Relaxed structures from a DFT study of Al on Mg's site next to N on O's site in MgO (Fm-3m)

They can include metastable forms, forms that only their symmetry keeps from distorting, and reference structures, such as a clean host or a free molecule. Many lattices were held, and may come from another functional. Learned potentials proposed many of the starting structures, and made any amorphous part.

A supercell with the defect (1 Al, 79 Mg, 1 N and 79 O atoms, charge +1, net moment 1 μB), relaxed in HSE06:
160
Lattice="4.2038 8.4076 -8.4076 8.4076 8.4076 4.2038 8.4076 -8.4076 4.2038" pbc="T T T"
O 8.409 4.204 -6.301
Mg 4.203 6.302 -6.307
O 6.306 6.303 -6.308
Mg 8.408 6.305 -6.302
Mg 6.307 8.394 -6.32
O 8.408 2.104 -4.201
Mg 10.508 2.1 -4.206
O 12.608 2.112 -4.199
Mg 4.203 4.203 -4.204
O 6.309 4.204 -4.2
Mg 8.407 4.204 -4.202
O 10.521 4.204 -4.194
O 4.204 6.303 -4.203
Mg 6.305 6.3 -4.204
O 8.408 6.304 -4.201
Mg 10.51 6.307 -4.202
O 12.616 6.291 -4.189
O 6.292 8.408 -4.209
Mg 8.414 8.401 -4.206
O 10.514 8.405 -4.201
Mg 12.613 8.406 -4.201
O 8.405 10.507 -4.211
Mg 10.513 10.509 -4.205
O 10.511 12.612 -4.207
Mg 12.611 12.611 -4.203
Mg 14.726 4.161 -2.151
Mg 6.308 0.013 -2.087
O 8.411 0.006 -2.098
Mg 10.509 -0.001 -2.104
O 12.61 0.007 -2.092
O 2.098 2.099 -2.106
Mg 4.203 2.105 -2.104
O 6.308 2.104 -2.099
Mg 8.409 2.102 -2.102
O 10.513 2.106 -2.098
Mg 12.606 2.09 -2.114
O 14.709 2.076 -2.127
O 4.201 4.203 -2.1
Mg 6.303 4.204 -2.102
O 8.42 4.204 -2.086
Mg 10.501 4.203 -2.112
O 6.305 6.306 -2.101
Mg 8.406 6.307 -2.103
O 10.513 6.302 -2.096
Mg 12.614 6.305 -2.101
O 14.71 6.274 -2.069
Mg 16.814 6.301 -2.097
Mg 6.307 8.405 -2.105
O 8.403 8.41 -2.104
Mg 10.508 8.408 -2.104
O 12.616 8.394 -2.087
Mg 14.716 8.41 -2.099
O 16.812 8.407 -2.101
Mg 8.406 10.515 -2.11
O 10.51 10.508 -2.104
Mg 12.612 10.513 -2.103
O 14.715 10.509 -2.102
Mg 16.815 10.51 -2.1
Mg 10.512 12.613 -2.103
O 12.615 12.611 -2.104
Mg 14.712 12.611 -2.098
O 12.6 4.2 -1.988
Mg 6.309 -2.087 0.012
O 8.411 -2.098 0.003
Mg 10.51 -2.105 0.001
O 2.1 -0.008 -0.009
Mg 4.204 -0.001 -0.001
O 6.307 0.008 0.006
Mg 8.411 0.002 0.003
O 10.522 0.009 0.001
Mg 12.607 -0.024 -0.002
Mg 14.726 2.05 -0.042
Mg 2.102 2.087 -0.014
O 4.203 2.099 -0.005
Mg 6.305 2.103 0.002
O 8.421 2.117 0.002
Mg 10.502 2.091 0
O 12.602 2.216 -0.004
Mg 4.208 4.201 -0.006
O 6.304 4.204 0
Mg 8.384 4.204 0.001
O 10.648 4.204 0
Al 12.599 4.203 0
N 14.584 4.204 -0.002
Mg 16.822 4.204 -0.001
O 12.602 6.191 0.003
Mg 6.301 6.306 0
O 8.418 6.293 -0.001
Mg 10.5 6.316 0
O 16.813 6.309 0.006
Mg 18.919 6.306 0
Mg 14.728 6.358 0.042
Mg 8.405 8.41 -0.004
O 10.519 8.399 -0.003
Mg 12.606 8.432 0.001
O 14.702 8.407 0.006
Mg 16.822 8.414 0.002
O 18.919 8.409 -0.001
Mg 10.507 10.513 -0.004
O 12.611 10.512 -0.001
Mg 14.714 10.515 0.002
O 10.509 12.611 -0.001
O 12.6 4.208 1.988
Mg 6.305 -4.202 2.103
O 8.405 -4.204 2.098
Mg 10.51 -4.206 2.097
O 6.308 -2.102 2.106
Mg 8.411 -2.101 2.101
O 10.511 -2.102 2.104
Mg 12.611 -2.105 2.102
O 4.205 -0.006 2.1
Mg 6.309 0.001 2.105
O 8.412 -0.001 2.105
Mg 10.51 -0.001 2.105
O 12.614 0.013 2.089
Mg 4.211 2.094 2.094
O 6.31 2.103 2.102
Mg 8.409 2.1 2.105
O 10.514 2.105 2.099
Mg 12.613 2.102 2.101
O 14.708 2.134 2.068
O 4.201 4.197 2.098
Mg 6.304 4.203 2.102
O 8.42 4.204 2.088
Mg 10.501 4.204 2.112
O 16.813 4.211 2.102
O 6.305 6.305 2.1
Mg 8.405 6.308 2.103
O 10.511 6.301 2.096
Mg 12.606 6.316 2.112
O 14.71 6.331 2.126
Mg 16.824 6.314 2.109
O 18.92 6.308 2.103
O 8.406 8.408 2.097
Mg 10.505 8.406 2.1
O 12.609 8.4 2.089
Mg 14.726 4.246 2.15
Mg 8.403 -4.206 4.181
O 10.495 -4.21 4.206
Mg 10.512 -2.105 4.203
O 12.606 -2.102 4.205
O 10.511 -0.006 4.211
Mg 12.611 0 4.203
O 14.711 0.005 4.195
O 8.412 2.101 4.205
Mg 10.509 2.1 4.205
O 12.615 2.116 4.19
Mg 14.714 2.105 4.204
O 16.81 2.104 4.197
O 10.521 4.203 4.195
Mg 12.607 4.206 4.226
O 14.7 4.209 4.2
Mg 16.821 4.206 4.206
O 8.408 6.304 4.202
Mg 10.506 6.305 4.202
O 12.611 6.294 4.196
Mg 8.405 8.405 4.2
Mg 14.711 0 6.304
O 14.711 2.104 6.303
Mg 16.812 2.101 6.3
